First-principles data

Calculations on Hf3NbCN3 in P4/mmm with DFT-PBEsol yield a DOS within ~0.2 eV of E_F of 0.326 states/eV per atom, a shear modulus (VRH average) of 179.7 GPa, an E_VRH of 445.7 GPa, a second-order elastic constant C11 of 528.3 GPa, a second-order elastic constant C12 of 248.7 GPa and a second-order elastic constant C13 of 101.0 GPa.
With DFT-PBEsol, we obtain for hexagonal diamond Sn in P6_3/mmc (-1.5% (0001) biaxial strain) a DOS within ~0.2 eV of E_F of 0.065 states/eV per atom, a strain energy per atom of 5.568 meV/atom and a mean in-plane stress (negative in compression) of -1.494 GPa.
With hybrid DFT (HSE06), we obtain for TiGaB in P-6m2 (-0.5% (0001) biaxial strain) a DOS within ~0.2 eV of E_F of 0.102 states/eV per atom, a strain energy per atom of 0.869 meV/atom and a mean in-plane stress (negative in compression) of -2.378 GPa.
With DFT (r2SCAN), we obtain for Hf6CNO in P312 (-4.5% uniaxial strain parallel to [1-100]) a DOS within ~0.2 eV of E_F of 0.620 states/eV per atom, a strain energy per atom of 28.28 meV/atom and a longitudinal stress in uniaxial tension (+) or compression (−) of -12.68 GPa.
Calculations on Mn5Fe in P-62m with TM yield a DOS within ~0.2 eV of E_F of 1.256 states/eV per atom.
Calculations on Ir2NiAu2 in R-3m with optPBE-vdW yield a DOS within ~0.2 eV of E_F of 1.094 states/eV per atom, a spin polarisation of the electronic states near the Fermi level of -11.97 % and a highest spin magnetic moment among all atomic sites of 0.176 μ_B.
Calculations on Au3In in Pmmn with WC+SOC yield a DOS within ~0.2 eV of E_F of 0.318 states/eV per atom.
With AM05, we obtain for CaLaPdZn2 in Imm2 (+2.4% (100) biaxial strain) a DOS within ~0.2 eV of E_F of 0.727 states/eV per atom.
With HISS, we obtain for CuRh3 in I4/mmm (same cell size and shape as IrRh3) a DOS within ~0.2 eV of E_F of 0.588 states/eV per atom and an average band velocity magnitude at E_F of 5.694 10⁵ m/s.
Calculations on CaLaPdCu in Amm2 with MS-B86bl yield a DOS within ~0.2 eV of E_F of 0.679 states/eV per atom and an average band velocity magnitude at E_F of 3.913 10⁵ m/s.
With r2SCAN+SOC, we obtain for YWF6 in Fm-3m a DOS within ~0.2 eV of E_F of 1.117 states/eV per atom.
Calculations on Hf3ZrCN3 in P4/mmm with DFT (LDA) yield a DOS within ~0.2 eV of E_F of 0.277 states/eV per atom.
Calculations on Ag3AsSe4 in P-43m with sX-LDA yield a DOS within ~0.2 eV of E_F of 0.256 states/eV per atom.
Calculations on L10 VIr in P4/mmm ((100) in-plane biaxial strain of +1%, no out-of-plane cell relaxation) with revTPSS yield a DOS within ~0.2 eV of E_F of 1.089 states/eV per atom, an average band velocity magnitude at E_F of 4.467 10⁵ m/s, a strain energy per atom of 5.536 meV/atom and a mean in-plane stress (negative in compression) of 6.933 GPa.
Calculations on TaV2 Laves phase in Fd-3m (+0.8% (111) biaxial strain) with DFT (r2SCAN) yield a DOS within ~0.2 eV of E_F of 1.529 states/eV per atom, a strain energy per atom of 0.456 meV/atom and a mean in-plane stress (negative in compression) of 1.084 GPa.
With DFT (LDA), we obtain for Ba2TaO4 in I4/mmm (pressure: 6 GPa) a DOS within ~0.2 eV of E_F of 0.284 states/eV per atom.